## TaFeSi2 (space group Immm), (100) surface
r2SCAN meta-GGA results
surface energy σ: 2.3 J m⁻²

## La3AlTe6 (space group Cmc21), (021) surface
r2SCAN+rVV10 results
surface energy σ: 0.5 J m⁻²

## NaCaRh4Ge4 (space group P4/mmm), (001) surface
r2SCAN meta-GGA results
surface energy σ: 0.6 J m⁻²

## (001)-oriented Ta₂Nb₃C₄ surface (space group C2/m)
r2SCAN meta-GGA results
surface energy σ: 2.5 J m⁻²